| formula | symmetry | system | method | remark | result |
|---|---|---|---|---|---|
| Ba₃SrNb₂O₉ | P-3m1 | Sn_Nb defect, 1 of 4 replaced | PBEsol+SOC | - | net spin moment of the cell 0.994 μB; largest spin moment on one atom 0.250 μB; largest orbital moment on one atom, in size 0.006 μB |
| Hf3AlC2 MAX phase | P63/mmc | neutral Hf vacancy (3-fold site), 36-atom cell | DFT-HSE06 | - | density of states within about 0.4 eV of the Fermi level 0.211 states/eV per atom |
| Li2MnBr5 | Cm | Ni substituting for Mn, 1 in 4 | DFT-r2SCAN | - | substitution energy 2.2 eV |
| TbIr₂B₂(0 1 0) surface | Fddd | 4.6 Å thin film | DFT-PBEsol | - | mean distance to the nearest neighbour 2.134 Å; distance between the film's outermost nuclei 3.269 Å; shortest distance between two atoms 1.956 Å |
| Ag₅F₃Br₂ | C2/m | neutral V_Ag defect (4-fold site), 30 atoms per supercell, pure elements as reference | DFT-HSE06 | doubtful: it includes the strain energy of another functional's geometry | formation energy 1.4 eV |
| SrNi2Ge2 | I4/mmm | (101) surface, 15.3 Å film | r²SCAN+rVV10 | - | work function 4.4 eV |
| Ti3TaMn2 | P4/mmm | - | MACE-MPA-0 (machine-learned potential) | - | elastic constant C44 52.67 GPa; Poisson's ratio (Hill average) 0.363; longitudinal speed of sound in a polycrystal 5.303 km/s; transverse speed of sound in a polycrystal 2.460 km/s; elastic Debye temperature 337.5 K |
| CdHg2Te3 | Cc | (010) surface, 6.9 Å film | r²SCAN+D3(BJ)-ATM+SOC | doubtful: it includes the strain energy of another functional's geometry | surface energy 0.3 J/m2 |
| MgLa₃Al₂(1 1 0) surface | P4/mmm | 5.3 Å thin film | DFT-r2SCAN | - | work function 2.6 eV |
| RbLaSe₂(11-20) surface | R-3m | 4.4 Å thin film | DFT-HSE06 | - | calculated smallest direct gap 3.499 eV |
| AuAsO₄(1 0 0) surface | I-4 | 6.0 Å thin film | r²SCAN+D3(BJ) | - | calculated band gap 1.9 eV |
| ordered Ge₀.₄Si₀.₆ | C2/c | - | PET-MAD-S 1.6 (machine-learned potential) | - | volume 21 Å³/atom |
| Ti₃Pd₃Ge₂Si | - | (10-10)-oriented film, roughly 11 angstroms thick, using the ordered phase's crystallographic axes | DFT-PBEsol | - | work function 3.8 eV |
| YGeS(1 0 0) surface | P4/nmm | 11.2 Å thin film | DFT-HSE06 | - | calculated band gap 0.0 eV |
| Pd₄AuSn(1 1 0) surface | C2/m | 7.1 Å thin film | r²SCAN+D3(BJ)+SOC | doubtful | density of states within about 0.2 eV of the Fermi level 0.477 states/eV per atom |
| Mg₂Y₂Cu(1 0 0) surface | Ibam | 12.7 Å thin film | BEEF-vdW | - | work function 3.0 eV |